First-principles data

compound & symmetry & theory & result \\
\hline
W$_{2}$NiB$_{2}$ & P4/mbm & r2SCAN & field gradient Vzz (B) -0.44 ×10²¹ V/m²; field gradient's asymmetry (B) 0.17; quadrupole coupling size (B) 0.433 MHz; highest NQR line (B) 0.218 MHz \\
BaIr$_{3}$Si$_{7}$ & R$\bar{3}$c & r2SCAN & unscreened plasma energy of free electrons 1.84 eV; least unscreened plasma energy over polarisations 1.63 eV; lowest plasmon 21.52 eV; sunlight absorbed by an opaque piece 55 %; daylight through a 10 nm film 27 %; width of hyperbolic range 0.00 eV \\
SrInGa & C2/m & r2SCAN & states at the Fermi level per eV per atom of its element (Sr 4d) 0.23; states at the Fermi level per eV per atom of its element (In 5s) 0.049; states at the Fermi level per eV per atom of its element (In 5p) 0.17; states at the Fermi level per eV per atom of its element (Ga 4s) 0.049; states at the Fermi level per eV per atom of its element (Ga 4p) 0.18 \\
LiSrMgSn$_{2}$ & I$\bar{4}$m2 & r2SCAN & wavelength (dip in reflectance) 420 nm; reflectance (dip in reflectance) 40 % \\